Calculated properties

| compound | symmetry | system | theory | remark | near-Fermi-level density of states (DOS, window half-width ≈ 0.2 eV) [states/eV per atom] |
|---|---|---|---|---|---|
| Y2CuGa | P4/mmm | (110) surface, 4.9 Å film | mBEEF | - | 1.189 |
| Sc3RuPt2 | - | (10-10) film, about 12 Å thick ({211} on the underlying cubic axes), with Cu for the outermost Pt | DFT (r2SCAN) | doubtful | 0.500 |
| Ca₃Y | P4/nmm | (101) facet, 11.1 Å film | DFT (r2SCAN) | - | 1.347 |
| YbCdSn | P6̄2m | (101̄0) facet, 19.4 Å film | HSE03 | doubtful | 0.266 |